- SnAsTe (P-3m1): r2SCAN+rVV10 net magnetic moment 0.00 μB/atom
- N5ScZr3 (R3, No. 146), spin-unpolarized: DFT-r2SCAN density 6.25 g/cm³, cohesive energy 6.69 eV/atom
- In (Fddd, No. 70), spin-unpolarized: DFT-r2SCAN density 7.07 g/cm³, cohesive energy 2.41 eV/atom, states at Fermi level 0.448 per eV per atom; vs expt.: In (I4/mmm): cohesive energy 58 kcal/mol (298 K); In (distorted ccp, I4/mmm): density 7.31 g/cm³
- Zn2InCrS5 (P3m1): r2SCAN+rVV10 (remark: the magnetic order is undecided) net magnetic moment 0.33 μB/atom
- Cu3F15K2Ni2(0001) surface (R-3m, No. 166): r2SCAN+U (remark: may be polar) surface energy 0.68 J/m2
- NbO2 (P2_1/c, No. 14), element: Li: DFT-r2SCAN mean binding energy of Li in the voids 1.04 eV, mean voltage on filling with Li 1.04 V, swelling on filling with Li 5.4 %, Li atoms taken up per formula unit 0.5, energy above rivals once filled with Li 146 meV per atom
- GeMn2O6W (P-1, No. 2): DFT-HSE06 volume 10.9 Å³/atom
- LaO2Zr (P3, No. 143): DFT-r2SCAN (remark: the magnetic order is undecided) net magnetic moment 0.01 μB/atom
- HgNaTi (P4/nmm, No. 129): DFT-r2SCAN density 6.57 g/cm³, energy above competing phases 110 meV/atom, cohesive energy 2.16 eV/atom, states at Fermi level 0.64 per eV per atom
- Lu2O6Ru (I4_1/acd, No. 142): DFT-r2SCAN largest atomic moment 0.77 μB, magnetisation 0.00 T, lead of parallel spins over the best other order -50 meV per magnetic atom
- AlO3Y (Imma, No. 74): DFT-r2SCAN bulk modulus 207 GPa; vs expt.: AlO3Y (Pnma): bulk modulus 192 GPa
- CsF9Zr2 (I-42m, No. 121): r2SCAN+rVV10 net magnetic moment 0.00 μB/atom
- O2PdTi (Pmma, No. 51): r2SCAN+U+rVV10 (remark: the magnetic order is undecided) net magnetic moment 0.04 μB/atom
- Rh3Sn (I4/mmm, No. 139): DFT-r2SCAN formation energy -0.29 eV/atom
- Al15CrTi16 (P4/mmm, No. 123), double counting: fixed, bands: pbesol, kelvin: 600: PBEsol+DMFT at 600 K with a fixed double counting, paramagnetic paramagnet's gap by DMFT 0.0 eV, mass enhancement by DMFT 1.44, electronic heat capacity coefficient γ by DMFT, per formula unit 120.9 mJ/(mol K²), lasting local moment by DMFT 1.38 μB, instantaneous local moment by DMFT 2.5 μB
- full-Heusler Mn2SiTi: DFT-r2SCAN shear modulus 105 GPa, Young's modulus 272 GPa
- GaTiN (P4/nmm): PET-MAD, harmonic, on a structure that the potential relaxed and DFT didn't lowest optical phonon at Γ (negative if imaginary) by a learned potential 8 cm⁻¹, highest phonon at Γ without the LO shift by a learned potential 554 cm⁻¹, lowest phonon among the waves that double the cell (negative if imaginary) by a learned potential -86 cm⁻¹, most imaginary phonon (negative, or 0 if there is none) by a learned potential -86 cm⁻¹, top of the phonon spectrum by a learned potential 592 cm⁻¹
- Co2NiSi (I-4m2): DFT-r2SCAN net magnetic moment 0.68 μB/atom
- Cu3LiSiTe4 (P222_1, No. 17): HSEsol calculated least direct gap 0.43 eV, density 5.84 g/cm³
- MgMo2O7 (C2, No. 5): derived from AFQMC on cohesion (with the RPA's size correction) correlation contribution to the cohesive energy 3.01 eV per atom
- O3TaTi (P2_1, No. 4): r2SCAN+U largest atomic moment 0.65 μB, magnetisation 0.02 T, size of the spin polarisation at Fermi level 4 %
- InPS2Si (P2_1/c, No. 14): r2SCAN+rVV10 volume 24.0 Å³/atom
- InNbTe3 (P3): r2SCAN+rVV10 density 6.27 g/cm³, energy above competing phases 11 meV/atom, cohesive energy 3.88 eV/atom, states at Fermi level 0.26 per eV per atom
- Mo2N4Zr (Pmmn, No. 59): DFT-r2SCAN formation energy -1.14 eV/atom
- Al3CoO6 (R32, No. 155): DFT-HSE06 formation energy -2.68 eV/atom
- AsCs3F9InMn3 (I-42m, No. 121): DFT-HSE06 mean altermagnetic splitting in HSE06 0.137 eV
- SbO(AsO4) (C2/c): derived from diffusion Monte Carlo on cohesion (with LDA's fixed nodes) and from the RPA on formation and cohesion (on r2SCAN's orbitals) shortfall of the RPA's cohesive energy 0.31 eV per atom
- Ni2V4Y3 (Fddd, No. 70): DFT-r2SCAN largest atomic moment 1.82 μB, magnetisation 0.00 T, size of the spin polarisation at Fermi level 0.00 %, lead of parallel spins over the best other order -92.2 meV per magnetic atom
- Zr2Nb4Mn7 (R-3m), (20-25) surface, no spin: DFT-PBEsol surface energy 3.08 J/m2
- AlBiSn2 (Pmm2, No. 25): r2SCAN+rVV10 volume 26.6 Å³/atom
- As3Sc3Sr (P2_1/m, No. 11): DFT-r2SCAN (remark: the magnetic order is undecided) largest atomic moment 0.09 μB, magnetisation 0.06 T, size of the spin polarisation at Fermi level 23 %
- B3Ba2ClO9Sr3 (C222_1, No. 20): DD-RSH-CAM with spin-orbit coupling calculated band gap 7.57 eV